DFT results

NaTl-type LiGa
functional: WC
remark: without LO-TO splitting
top optical phonon: 381 cm-1

LuTlSe2 in R-3m, cell parameters taken from ScTlSe2
functional: PET-OMat-S (machine-learned potential)
remark: without LO-TO splitting
top optical phonon: 172 cm-1

CaZnSn2O6 in R3
functional: SevenNet-l3i5 (machine-learned potential)
remark: without LO-TO splitting
top optical phonon: 595 cm-1

Mo2Se3Te in P3m1, -3% biaxial strain in the (0001) plane
functional: PBE+D3(BJ)
remark: without LO-TO splitting
top optical phonon: 351 cm-1

Bi2TiScO6 in Amm2
functional: MACE-MPA-0 (machine-learned potential)
remark: doubtful: it relaxed to a cell whose proportions differ from the given one's by over 8%; without LO-TO splitting
top optical phonon: 596 cm-1

Ni4GeSi3 in R3
functional: PET-OMat-S (machine-learned potential)
remark: without LO-TO splitting
top optical phonon: 358 cm-1

B2 NiAl in Pm-3m, at 3 GPa
functional: BLYP
remark: without LO-TO splitting
top optical phonon: 262 cm-1

L10 TiGa, (001) in-plane biaxial strain of +2.4%
functional: DFT (PBEsol)
remark: without LO-TO splitting
top optical phonon: 266 cm-1